Simulation summary

compound & system & functional & remark & migration volume (positive if pressure raises the barrier) [Å³] & slope of the migration barrier with tensile biaxial strain in the (001) plane (minimum over orientations) [meV/%] & slope of the migration barrier with tensile biaxial strain in the (001) plane (maximum over orientations) [meV/%] & slope of the migration barrier with tensile strain under uniaxial stress along [110] (minimum over orientations) [meV/%] & slope of the migration barrier with tensile strain under uniaxial stress along [110] (maximum over orientations) [meV/%] \\
\hline
c-Si & Si-vacancy-assisted migration of Si-site Te, path: the lowest for long-range travel, charge 0 & DFT-PBEsol & a change of spin could lower the barrier; the same calculation in r2SCAN missed its lab check & -8.0 & 22 & 122 & -26 & 75 \\